Within r2SCAN+rVV10, tetragonal Rb3Mg2BrCl6 [P4/mmm] is found to have a ΔHf of -2.22 eV atom⁻¹.
Mn9Al [P4/m] was studied in r2SCAN, where its ΔHf equals -0.05 eV atom⁻¹.
CaCu2SiS4 [I-42m] was studied in HSE06, where its ΔHf equals -1.01 eV atom⁻¹.
Within r2SCAN, trigonal KTa8C4Se8 [P-3m1] is found to have a ΔHf of -0.96 eV atom⁻¹.